Within PBE+D3(BJ), NbMo2ReS8 (P-6m2, #187) (-1.5% biaxial strain in the (0001) plane, other dimensions held) is found to have a magnetization M of 0.04 μ_B/atom.

NbCo2Pt (P4/mmm) (+2% uniaxial strain along [110], other dimensions held) was studied in DFT-PBEsol, where its magnetization M equals 0.18 μ_B/atom.

Within PBE+U, Co3Mn4O6F6 (I-43m, #217) is found to have a magnetization M of 0.37 μ_B/atom.

VTa2NbO8 (Cmm2, #35) was studied in DFT-PBEsol, where its magnetization M equals 0.27 μ_B/atom.

Ta4Co6RhCu (Cm, #8) was studied in DFT-r2SCAN, where its magnetization M equals 0.72 μ_B/atom.

Within DFT-PBEsol, IrCo5 (Cmmm, #65) (-2% uniaxial strain along [100]) is found to have a magnetization M of 1.32 μ_B/atom.

Within DFT-r2SCAN, RbHgCrF6 (Imma) is found to have a magnetization M of 0.00 μ_B/atom.

Within DFT-r2SCAN, Co4B3 (C2/c) (at 5 GPa) is found to have a magnetization M of 0.48 μ_B/atom.